Calculated properties

cubic MgNbCu4 in F-43m was studied in PET-OMat-S (machine-learned potential) (remark: without LO-TO splitting), where its highest Γ-point phonon frequency equals 328 1/cm.
Within r²SCAN, tetragonal LaAg5F8 in I-4m2 (remark: without LO-TO splitting) is found to have a highest Γ-point phonon frequency of 416 1/cm.
orthorhombic Mg2SnGeN4 in Pmn21 (-1.5% uniaxial strain along [100]) was studied in r²SCAN (remark: without LO-TO splitting), where its highest Γ-point phonon frequency equals 737 1/cm.
tetragonal CoNiZn2 in P4/mmm was studied in r²SCAN (remark: without LO-TO splitting), where its highest Γ-point phonon frequency equals 291 1/cm.
Ta2TiN3 in P-62c was studied in PET-OMat-S (machine-learned potential) (remark: without LO-TO splitting), where its highest Γ-point phonon frequency equals 690 1/cm.
Within GGA-PBEsol, Ga4AlAs3N2 in C2 (at 16 GPa) (remark: without LO-TO splitting) is found to have a highest Γ-point phonon frequency of 718 1/cm.
monoclinic K2PbHfTe4 in P2/m (at 2 GPa) was studied in HSE (remark: without LO-TO splitting), where its highest Γ-point phonon frequency equals 167 1/cm.
Within PET-OMat-S+D3(BJ) (machine-learned potential), trigonal SbS in P-3m1 (+0.75% shear strain between [11-20] and [0001]) (remark: without LO-TO splitting) is found to have a highest Γ-point phonon frequency of 264 1/cm.
orthorhombic Y2S2BrI in Pmm2 was studied in rVV10 (remark: without LO-TO splitting), where its highest Γ-point phonon frequency equals 304 1/cm.
Within r²SCAN, tetragonal BaCu3In in I4mm (on the lattice of BaAg3In) (remark: without LO-TO splitting) is found to have a highest Γ-point phonon frequency of 129 1/cm.
Within GGA-PBEsol, Cd2Zn2Se3Te in Pm (remark: without LO-TO splitting) is found to have a highest Γ-point phonon frequency of 209 1/cm.
rhombohedral Sr4As2BrI in R-3m was studied in PET-OMat-S (machine-learned potential) (remark: without LO-TO splitting), where its highest Γ-point phonon frequency equals 177 1/cm.
monoclinic TaSeS in P2/m (on the lattice of PtSeS) was studied in rVV10 (remark: without LO-TO splitting), where its highest Γ-point phonon frequency equals 318 1/cm.
Fe2Pd4CuPt in Cmmm was studied in EAM (force field) (remark: without LO-TO splitting), where its highest Γ-point phonon frequency equals 243 1/cm.
Within GGA-PBEsol, NbSi5C4Ge2 in P3m1 (remark: without LO-TO splitting) is found to have a highest Γ-point phonon frequency of 838 1/cm.
tetragonal ordered Cs1.5Rb0.5S in P-4m2 (at 1.5 GPa) was studied in r²SCAN (remark: without LO-TO splitting), where its highest Γ-point phonon frequency equals 194 1/cm.
tetragonal Ca2AuIn in P4/mmm was studied in rev-vdW-DF2 (remark: without LO-TO splitting), where its highest Γ-point phonon frequency equals 195 1/cm.
Sr2RuAlO6 in Fm-3m (+1.5% biaxial strain in the (001) plane, other dimensions held) was studied in r²SCAN (remark: not the ground state; without LO-TO splitting), where its highest Γ-point phonon frequency equals 787 1/cm.
Within GGA-PBEsol, trigonal MgYCuP2 in P3m1 (remark: without LO-TO splitting) is found to have a highest Γ-point phonon frequency of 377 1/cm.
Within PET-OMAD-S (machine-learned potential), rhombohedral In6GaAlP8 in R3m (remark: without LO-TO splitting) is found to have a highest Γ-point phonon frequency of 427 1/cm.
cubic MgHfCoGa in F-43m (on the lattice of MgHfRhGa) was studied in GGA-PBEsol (remark: without LO-TO splitting), where its highest Γ-point phonon frequency equals 264 1/cm.
Within PET-OMat-S (machine-learned potential), triclinic BaCu2GeS3Se in P1 (+2% biaxial strain in the (100) plane, other dimensions held) (remark: doubtful: the cells may differ in a second way, such as a distortion that only some of them made, so their differences needn't come from the stated change; without LO-TO splitting) is found to have a highest Γ-point phonon frequency of 349 1/cm.
Within GGA-PBEsol, orthorhombic Al2B3N5 in Imm2 (remark: without LO-TO splitting) is found to have a highest Γ-point phonon frequency of 1039 1/cm.
tetragonal Hg3SSe2 in I-4m2 (on the lattice of Cd3SSe2) was studied in GGA-PBEsol (remark: without LO-TO splitting), where its highest Γ-point phonon frequency equals 238 1/cm.
MgLu2Zn in P4/mmm (on the lattice of MgLa2Zn) was studied in r²SCAN (remark: without LO-TO splitting), where its highest Γ-point phonon frequency equals 160 1/cm.
cubic ScIrCoGa in F-43m was studied in BEEF-vdW (remark: without LO-TO splitting), where its highest Γ-point phonon frequency equals 277 1/cm.
Ba2MgO3 in Immm was studied in SevenNet-0 (machine-learned potential) (remark: without LO-TO splitting), where its highest Γ-point phonon frequency equals 409 1/cm.
Within MACE-MPA-0 (machine-learned potential), monoclinic Ti3NbAl4 in Pm (remark: without LO-TO splitting) is found to have a highest Γ-point phonon frequency of 292 1/cm.
tetragonal Cs2CaCl4 in I4/mmm was studied in GGA-PBEsol (remark: without LO-TO splitting), where its highest Γ-point phonon frequency equals 281 1/cm.
Within HSE, NaLa2RuO6 in C2/m (remark: not the ground state; without LO-TO splitting) is found to have a highest Γ-point phonon frequency of 718 1/cm.
Within GGA-PBEsol, orthorhombic HfV2Si6 in C222 (remark: without LO-TO splitting) is found to have a highest Γ-point phonon frequency of 425 1/cm.
cubic CuBC4N4 (copper(I) tetracyanoborate) in P-43m (-4.5% uniaxial strain along [001], other dimensions held) was studied in r²SCAN+D4 (remark: without LO-TO splitting), where its highest Γ-point phonon frequency equals 2368 1/cm.